First-principles data

amorphous SiO₂ with a surface Si-CH₃ density of 4.1 nm⁻², C atom (in a molecule with no bond to the surface; bonded to H and 2 C; one of 5 alike) of intact adsorbed benzaldehyde, areal coverage of 0.69 per square nanometer
functional: r2SCAN ΔSCF on r2SCAN+rVV10 geometries
remark: not checked against measurements; one small patch, and a learned potential made the glass; at best metastable, as a reacted form is lower
core-level C 1s binding-energy shift (relative to C bonded to H and 2 C in gaseous benzaldehyde, 1.38 and 1.40 Å from its heavy neighbours): -0.96 eV
initial-state part of the C 1s shift (relative to C bonded to H and 2 C in gaseous benzaldehyde, 1.38 and 1.40 Å from its heavy neighbours): -0.12 eV
final-state (screening) part of the C 1s shift (relative to C bonded to H and 2 C in gaseous benzaldehyde, 1.38 and 1.40 Å from its heavy neighbours): -0.84 eV

Ru(0001), with a full layer of H in fcc hollows, C atom (in C4HF6; bonded to F and 2 C) of reacted hexafluorobutadiene (turned into C4HF6 (with H from the slab, on Ru)), coverage 0.99 per nm²
functional: r2SCAN ΔSCF on r2SCAN+rVV10 geometries
remark: not checked against measurements; other products may be lower
core-level C 1s binding-energy shift (relative to C bonded to 2 C and F in gaseous C4F6, after adding the adsorbate-free surface's work function): -2.49 eV
initial-state part of the C 1s shift (relative to C bonded to 2 C and F in gaseous C4F6, after adding the adsorbate-free surface's work function): 0.14 eV
final-state (screening) part of the C 1s shift (relative to C bonded to 2 C and F in gaseous C4F6, after adding the adsorbate-free surface's work function): -2.63 eV